First-principles data

According to r2SCANh, In4As3Sb in Amm2 (remark: doubtful: it includes the strain energy of another functional's geometry) has a relative energy E_rel (reference: I4̄2m ordering) of 7.915 meV per atom.